PET-OMat-S+D3(BJ) (machine-learned potential) gives AlBP2 (R3m, No. 160) (at 6 GPa) a lowest optical-branch frequency at the BZ center (negative for an imaginary mode) of 144.6 cm-1.
SevenNet-l3i5 (machine-learned potential) gives Cu4TeSe5 (I4/m, No. 87) a lowest optical-branch frequency at the BZ center (negative for an imaginary mode) of 51.32 cm-1.
PET-OMAD-S+D3(BJ) (machine-learned potential) gives In2Se5S (P1, No. 1) (+2% uniaxial strain along [001]) a lowest optical-branch frequency at the BZ center (negative for an imaginary mode) of 36.26 cm-1.
GGA-PBEsol predicts that Ga4Al2P5Sb (P3m1, No. 156) has a lowest optical-branch frequency at the BZ center (negative for an imaginary mode) of 38.44 cm-1.